First-principles data

crystal & case & theory & remark & result \\
\hline
a-HfO2 (6.7 OH/nm²) & surface O atom (bonded to H and 2 Hf; 1.3 Å below the surface's top heavy atom; one of 5 alike) & HSE06 ΔSCF on r2SCAN+rVV10 geometries & its lab check passed, but had no case like this; one small patch, and a learned potential made the glass & O 1s photoelectron peak position on a vacuum-referenced binding-energy scale calibrated with one experimental line 536.51 eV; O 1s core-level shift with respect to the substrate line 2.16 eV \\
dehydrated a-SiO2 (strained, exposed Si sites, 1.4 free OH nm⁻²) & O atom (in C7H5CoO2; bonded to C; accepting an H bond from O) of reacted CoCp(CO)2 (inserted into a surface Si-O bond), θ = 0.69 nm⁻² & PBEsol ΔSCF on r2SCAN+rVV10 geometries & its lab check passed, but had no case like this; one small patch, and a learned potential made the glass; the surface is metastable, as it has a lower form; other products may be lower & binding energy E_b of the oxygen 1s level with respect to the vacuum level of the surface without adsorbates (calibrated to one measured line) 539.47 eV; O 1s core-level shift with respect to the substrate line 1.30 eV \\
a-Al2O3 (7.2 OH/nm²) & surface O atom (bonded to H and 2 Al; donating an H bond to O; 2.5 Å below the adsorbate-free surface's top heavy atom) beside intact adsorbed thiophene, θ = 0.90 nm⁻² & HSE06 ΔSCF on r2SCAN+rVV10 geometries & its lab check passed, but had no case like this; one small patch, and a learned potential made the glass; the surface is metastable, as it has a lower form; a bond of the surface opens & binding energy E_b of the oxygen 1s level with respect to the vacuum level of the surface without adsorbates (calibrated to one measured line) 537.65 eV; O 1s core-level shift with respect to the substrate line 1.66 eV \\